monoclinic WAlO4 (P2_1/c)
functional: BEEF-vdW
enthalpy of formation: -2.4 eV per atom

CoWF6 (R-3)
functional: DFT (r2SCAN)
remark: without LO-TO splitting
top zone-centre optical mode: 606 1/cm

orthorhombic MgNiO2 (Pmmm)
functional: PET-OMat-S (machine-learned potential)
bulk modulus K: 160 GPa

hexagonal YAlCO (P6_3mc)
functional: hybrid DFT (HSE06)
remark: without LO-TO splitting
top zone-centre optical mode: 803 1/cm